[r2SCAN+rVV10] In1 Sb1 Se1 (space group Pbam): bulk modulus K = 24 GPa
[r²SCAN] Mo1 Ta2 (space group I4/mmm): bulk modulus K = 223 GPa
[r²SCAN] HfTiN (space group P4/nmm): bulk modulus K = 197 GPa
[r²SCAN] Au12 In3 Zn1 (space group Pmm2): bulk modulus K = 128 GPa
[r²SCAN] Al4 Nb2 Zr1 (space group I4/mmm): bulk modulus K = 137 GPa
[r²SCAN] Fe1 Mn3 (space group P4/mmm): bulk modulus K = 111 GPa
[r²SCAN] Cu2 Eu1 Ge2 Li1 (space group P3̄m1): bulk modulus K = 72 GPa
[r2SCAN+rVV10] Mg4Hg11VS16 (space group Fmm2): bulk modulus K = 59 GPa
[r²SCAN] Ge1 N3 Sr3 (space group R3̄): bulk modulus K = 70 GPa
[r2SCAN+rVV10] Ru1 Sb1 Ta1 (space group F4̄3m): bulk modulus K = 197 GPa
[r²SCAN] C3 Hf2 Ti1 (space group P3̄m1): bulk modulus K = 247 GPa
[r²SCAN] PbTe2 (space group I4/mcm): bulk modulus K = 40 GPa
[r²SCAN] Ru7 Sb6 Th4 (space group Im3̄m): bulk modulus K = 152 GPa
[r²SCAN] Pd8SbAs2 (space group C2/m): bulk modulus K = 148 GPa
[r²SCAN] TiCu2 (space group Cmcm): bulk modulus K = 150 GPa
[r²SCAN] murchisite (Cr5S6) (space group P-31c): bulk modulus K = 82 GPa